Calculated properties

A neutral C interstitial in TaTi2C2Si (space group P-3m1) (48-atom cell) was studied in DFT (r2SCAN), where its largest atomic shift in the host crystal equals 0.078 Å.
A neutral vacancy on the O sublattice (site 1 of 4) in monoclinic MgV$_{2}$P$_{2}$O$_{10}$ (space group No. 12) (cell size N$_{atoms}$ = 30) was studied in DFT (PBEsol), where its largest atomic shift in the host crystal equals 0.424 Å.
Within DFT (r2SCAN), a neutral O interstitial in trigonal Ba$_{2}$SrAu$_{6}$ (space group No. 162) (cell size N$_{atoms}$ = 27) is found to have a largest atomic shift in the host crystal of 0.662 Å.
Within DFT (r2SCAN), a neutral H interstitial in Rb2Mg3GeP4 (space group C222) (30-atom cell) is found to have a largest atomic shift in the host crystal of 0.190 Å.
Within DFT (r2SCAN), a neutral native Ca interstitial in rhombohedral Ca$_{2}$SnBiO$_{6}$ (space group No. 146) (cell size N$_{atoms}$ = 30) is found to have a largest atomic shift in the host crystal of 0.731 Å.
Within DFT (r2SCAN), a neutral native Cd interstitial in orthorhombic Cd$_{2}$OS (space group No. 62) (cell size N$_{atoms}$ = 32) is found to have a largest atomic shift in the host crystal of 2.450 Å.
Within DFT (r2SCAN), a neutral Li interstitial in In2Ga5AlP8 (space group P3m1) (48-atom cell) is found to have a largest atomic shift in the host crystal of 0.113 Å.
A neutral Zn interstitial in CdZn5SSe5 (space group Cm) (36-atom cell) was studied in hybrid DFT (HSE06), where its largest atomic shift in the host crystal equals 0.157 Å.
A neutral H interstitial in tetragonal ordered W$_{0.75}$Mo$_{0.25}$ (space group No. 123) (cell size N$_{atoms}$ = 32) was studied in DFT (r2SCAN), where its largest atomic shift in the host crystal equals 0.067 Å.
Within DFT (r2SCAN), a neutral C interstitial in cubic Nb$_{3}$Ru (space group No. 223) (cell size N$_{atoms}$ = 32) is found to have a largest atomic shift in the host crystal of 0.409 Å.
Within DFT (r2SCAN), a neutral N interstitial in Ti4MoC4N (space group R-3m) (40-atom cell) is found to have a largest atomic shift in the host crystal of 0.514 Å.
Within DFT (r2SCAN), a neutral Ga interstitial in Zr4FeGa (space group P4/mcc) (24-atom cell) is found to have a largest atomic shift in the host crystal of 2.701 Å.
A neutral Hf interstitial in Hf4SiN2 (space group Cmcm) (42-atom cell) was studied in DFT (r2SCAN), where its largest atomic shift in the host crystal equals 0.752 Å.
A neutral native Te interstitial in monoclinic Be$_{5}$Zn$_{5}$S$_{8}$Te$_{2}$ (space group No. 8) (cell size N$_{atoms}$ = 40) was studied in hybrid DFT (HSE06), where its largest atomic shift in the host crystal equals 1.295 Å.
A neutral Te interstitial in Sn3Te4 (space group R-3m) (28-atom cell) was studied in r2SCAN+rVV10, where its largest atomic shift in the host crystal equals 0.318 Å.
Within DFT (r2SCAN), a neutral Li interstitial in orthorhombic ordered In$_{0.25}$Al$_{0.75}$As (space group No. 24) (cell size N$_{atoms}$ = 32) is found to have a largest atomic shift in the host crystal of 0.095 Å.